DFT results

We ran r2SCAN+rVV10 on a Se vacancy near the interface of h-BN on monolayer WSe2 (1.6 Å from interface 2 on the monolayer WSe2 side, 3-fold W-coordinated site) (remark: one site in one model; not converged with the cell's size; the same calculation in HSE06 missed its lab check) and found that its (0/-1) charge transition level above the VBM of monolayer WSe2 is 1.11 eV. We ran r2SCAN+rVV10 on wurtzite GaN with La on 33.3% of the cation sites ((0001) film at -3% biaxial strain, one quasi-random Ga32La16N48 cell) and found that its effective coordination number of gallium is 3.8, its mean bond length of gallium atoms is 1.957 Å, its effective coordination number of lanthanum is 4.1, its mean bond length of lanthanum atoms is 2.381 Å, its effective coordination number of nitrogen is 3.1 and its mean bond length of nitrogen atoms is 1.995 Å.